DFT results

HISS run on Co3NiF4Br4 (Cm) (remark: doubtful: it includes the strain energy of another functional's geometry) finished: mixing energy relative to CoFBr and NiFBr in the P21/m structure = -0.047 meV/atom